interstitial O₂ molecule in InGaZnO₄ (amorphous, low density, 5.53 g/cm³), site beside a cavity, triplet O₂ when q = 0, metal-bonded through only one O, O–Zn bond length 2.38 Å by HISS (remark: a learned potential made the glass; not checked against measurements, and a related check on crystals missed; one site in one model) -> effective two-electron correlation energy (U_eff) 0.47 eV